Simulation summary

| crystal | symmetry | theory | magnetic moment [μB per atom] |
|---|---|---|---|
| Cs$_{2}$NiI$_{6}$ (cesium nickel iodide) | P-3m1, trigonal | r2SCAN+rVV10 | 0.00 |